Simulation summary

- silver bismuth sulfide (Ag3BiS4) (I-42m, no. 121): DFT (PBEsol) (remark: without LO-TO splitting) highest Γ-point phonon frequency 261 1/cm
- FeF4 (Cmmm), +0.75% uniaxial strain along [100]: HSE06 hybrid DFT (remark: not the ground state) magnetic moment 0.00 μB per atom
- Al4 Ga2 N5 P1 (P3m1, no. 156), +2.25% biaxial (11-20) strain at constant perpendicular cell length: r2SCAN+rVV10 DOS within ~0.4 eV of EF 0.047 states/eV per atom, strain energy per atom 15.23 meV atom⁻¹, mean in-plane normal stress in the tension-positive convention 8.678 GPa
- Heusler Co2MnGa (Fm-3m, no. 225): HSE12 magnetic moment 1.93 μB per atom; vs experimental value: saturation moment per atom 1 μB (cubic Heusler)